{"compound": "BaPdInGa", "space_group": "R3m", "method": "r2SCAN", "remark": "metallic, and in good metals electrons carry most of the heat", "carrier thermal conductivity at room temperature according to the Wiedemann–Franz law [W m⁻¹ K⁻¹]": 11, "bulk-to-shear modulus ratio": 2.40, "longitudinal wave velocity [km s⁻¹]": 3.48, "speed of sound (transverse waves) [km s⁻¹]": 1.80, "average elastic wave velocity v_m [km s⁻¹]": 2.02, "characteristic Debye temperature Θ [K]": 200, "κ_L,min [W m⁻¹ K⁻¹]": 0.44}
{"compound": "Au6ZnSn", "space_group": "C2/m, #12", "method": "r2SCAN", "5p orbital population per Sn atom (occupied states)": 2.8, "occupied Sn 5p band centre relative to E_F [eV]": -4.18}
{"compound": "Ti2RuPd", "space_group": "P4/mmm, #123", "method": "r2SCAN", "ε_1 at 633 nm": 11, "imaginary part of the dielectric function at 633 nm": 17}
{"compound": "MgCd2Se2S", "space_group": "Cmc21, #36", "method": "r2SCAN+rVV10", "bulk modulus B_0 [GPa]": 56}
{"compound": "dirubidium manganese tetrafluoride (Rb2MnF4)", "space_group": "I4/mmm, #139", "method": "r2SCAN+U", "E_above_hull [meV/atom]": 0.0, "crystal density [g cm⁻³]": 4.03, "measured": "density = 3.987 g/cm³ (K2NiF4 type, X-ray density)"}
{"compound": "Pt6Cu2Al", "space_group": "P42/mnm, #136", "method": "r2SCAN", "unscreened free-electron (Drude) plasma energy [eV]": 4.08, "smallest eigenvalue of the unscreened plasma frequency tensor [eV]": 3.97, "−ε′/ε″ (633 nm)": 0.63, "absorptance averaged over the solar spectrum in the opaque limit [%]": 30, "fraction of daylight transmitted by a 10-nm-thick film [%]": 21, "width of the hyperbolic frequency range [eV]": 0.00}
{"compound": "SrLa2PtO6", "space_group": "P21/c, #14", "method": "r2SCAN", "average volume per atom [Å³ per atom]": 14.6}
{"compound": "CaNiRuAs2", "space_group": "I-4m2, #119", "method": "r2SCAN", "principal EFG component V_zz at the Ca site [×10²¹ V/m²]": -0.51, "η_Q(Ca)": 0.00, "Ca NQCC (absolute value) [MHz]": 0.499, "highest Ca NQR frequency [MHz]": 0.107, "principal EFG component V_zz at the Ni site [×10²¹ V/m²]": 0.69, "η_Q(Ni)": 0.00}